DFT results

Task: estimate the r²SCAN result for SrLaInO4 (space group Pca21).
Answer: elastic constant (C11) 189 GPa, elastic constant (C12) 92.1 GPa, elastic constant (C13) 107 GPa, elastic constant (C22) 150 GPa, elastic constant (C23) 89.6 GPa and elastic constant (C33) 167 GPa

Task: estimate the r2SCAN+rVV10 result for Sb2Te3 (space group P-3m1).
Answer: hole mass (in the ab plane) 0.19 m_e and hole mass (along c) 0.27 m_e
In experiments on Sb2Te3 (R-3m), the hole mass is 0.2 m_e (single crystal, in the basal plane, p-type, one type of hole, reflectivity) and the hole mass is 0.59 m_e (single crystal, along c, p-type, one type of hole, reflectivity).